First-principles data

SnCu3P7 (P2_1/m) | r2SCAN shifted to the HSE06 gap | refractive index extrapolated to infinite wavelength 3.87 | high-frequency dielectric constant ε∞ 15.0 | refractive index n (λ = 589 nm) 5.04 | optical birefringence (λ → ∞) 0.271 | birefringence at 589 nm 0.878 | E_onset (direct absorption, α = 1/μm) 1.56 eV
Au5Sc (P-62m) | r2SCAN | number of electrons in occupied 3d states per Sc atom 1.9 | band center ε_3d − EF of occupied Sc states -2.90 eV | number of electrons in occupied 5d states per Au atom 9.7 | band center ε_5d − EF of occupied Au states -4.66 eV